First-principles data

At the r²SCAN+D3(BJ) level, a (100) slab of LuBiO₃ (Pnma, No. 62) (6.1 Å slab) shows an E_vac − E_VBM of 5.64 eV.